Computed values

| compound | space group | theory | result |
|---|---|---|---|
| RbMgHF<sub>2</sub> | P4/mmm | r²SCAN shifted to the HSE06 gap | onset of direct absorption at 1 per μm 7.03 eV; calculated onset above band gap 0.11 eV; onset of direct absorption at 10 per μm 7.27 eV; direct absorption at 589 nm 0.00 per μm; efficiency of an ideal solar cell 0.5 μm thick by direct absorption 0.0 % |
| GdDyS<sub>2</sub>Br<sub>2</sub> | Pmm2 | r²SCAN+rVV10 | hole mass (along b) 0.22 m_e; hole mass (along a) 1.1 m_e |
| Rb<sub>2</sub>NiCrSe<sub>4</sub> | Fddd | HSE06 | calculated least direct gap 1.46 eV |
| ZrTiCr4 | P-3m1 | r2SCAN | plasma frequency 2.50 eV; rms Fermi velocity 2.33 ×10⁵ m/s; resistivity times mean free path 19.4 ×10⁻¹⁶ Ω m²; lowest plasma frequency 2.42 eV; highest plasma frequency 2.65 eV; resistivity times mean free path along best axis 17.6 ×10⁻¹⁶ Ω m² |